Calculated properties

| Compound | Case | Method | Remark | E_B of occupied level 7 (numbered from the HOMO, degenerate levels grouped) [eV] | E_B of occupied level 8 (numbered from the HOMO, degenerate levels grouped) [eV] | E_B of occupied level 9 (numbered from the HOMO, degenerate levels grouped) [eV] | E_B of occupied level 10 (numbered from the HOMO, degenerate levels grouped) [eV] | E_B of occupied level 11 (numbered from the HOMO, degenerate levels grouped) [eV] | E_B of occupied level 12 (numbered from the HOMO, degenerate levels grouped) [eV] |
|---|---|---|---|---|---|---|---|---|---|
| gaseous NbF4(NEtMe) | name: (ethylmethylamido)tetrafluoroniobium | G0W0@ωB97X-D3(BJ)//ωB97X-D3(BJ) | not checked against measurements | 14.6 | 14.9 | 15.1 | 15.2 | 15.4 | 15.6 |